Simulation summary

When an ultrathin sheet of CdCl2-type NiCl<sub>2</sub> (1 layer) is calculated with LDA, the cleaving energy is 0.15 J m-2.
When an ultrathin sheet of ZrSSe (space group P3m1) (4 layers) is calculated with MACE-MPA-0+D3(BJ) (machine-learned potential), the cleaving energy is 0.45 J m-2.